DFT results

We ran r²SCAN on hexagonal BiSF in P6_3mc, no. 186 and found that its energy separation between the two highest valence bands is 1.36 eV.
When monoclinic CsAlP2TeS6 in C2, no. 5 is calculated with r²SCAN+rVV10, the average Bader charge of Cs is 0.85 e, the average Bader charge of Al is 2.36 e, the average Bader charge of P is 1.19 e, the average Bader charge of Te is 0.19 e and the average Bader charge of S is -0.96 e.
When Ru-99 Mossbauer data on orthorhombic NiRuIr2 in Pmmm, no. 47 is calculated with r²SCAN, the Ru isomer shift relative to Ru metal is -0.09 mm/s, the Ru Mössbauer quadrupole coupling constant e²qQ is -0.04 mm/s, the electric field gradient V_zz at Ru is -0.53 ×10²¹ V/m² and the quadrupole asymmetry parameter for ruthenium is 0.21.
When orthorhombic Mg2PaNpO8 in Cmmm, no. 65 is calculated with HSE06, the calculated energy band gap is 2.2 eV.
When monoclinic Ba2ZrTaS6 in P2_1/c, no. 14 is calculated with r²SCAN, the occupation n_5p per Ba atom is 6.0, the centroid of the occupied Ba 5p PDOS (E_F = 0) is -13.65 eV, the occupation n_4d per Zr atom is 2.8, the occupation n_5d per Ta atom is 3.7, the occupation n_3p per S atom is 4.9 and the centroid of the occupied S 3p PDOS (E_F = 0) is -3.70 eV.
We ran r²SCAN+U on monoclinic PuTiO5 in C2/m, no. 12 and found that its electric field gradient V_zz at Ti is 13.5 ×10²¹ V/m², its quadrupole asymmetry parameter for titanium is 0.53, its absolute value of the nuclear quadrupole coupling constant of titanium is 80.7 MHz and its highest zero-field quadrupole resonance frequency of the Ti nuclei is 16.8 MHz.
We ran r²SCAN on orthorhombic Mg6Pt2In in Immm, no. 71 and found that its ε_1 at 633 nm is -20 and its imaginary part of the dielectric function at 633 nm is 16.
When triclinic C20H24N2O14Rb2 in P-1, no. 2 is calculated with r²SCAN+rVV10, the energy above the convex hull is 116 meV/atom, the cohesive energy E_c is 4.89 eV/atom and the ρ is 1.92 g cm⁻³.
We ran r²SCAN on tetragonal CrMn2GeN in P-4m2, no. 115 and found that its average Bader charge of Cr is 0.92 e, its average Bader charge of Mn is 0.87 e, its average Bader charge of Ge is -0.97 e and its average Bader charge of N is -1.69 e.
When orthorhombic HfCoRhCu in Pmmm, no. 47 is calculated with r²SCAN, the absorption cross section per particle volume (C_abs/V) for a small sphere immersed in water, 400 to 700 nm is 8.6 μm²/μm³ and the absorption cross section per particle volume (C_abs/V) for a small sphere immersed in water, 700 to 1350 nm is 3.0 μm²/μm³.
When monoclinic Li2P3 in C2/m, no. 12 is calculated with r²SCAN, the electron effective mass along [010] is 0.24 mₑ, the conduction-band effective mass at 7° from [10−1] is 0.34 mₑ and the conduction-band effective mass at 10° from [101] is 0.72 mₑ.
When orthorhombic YSc3Pt2 in Pmc2_1, no. 26 is calculated with r²SCAN, the Y-4d N(E_F) per eV per Y atom is 1.04, the Sc-3d N(E_F) per eV per Sc atom is 1.00 and the Pt-5d N(E_F) per eV per Pt atom is 0.11.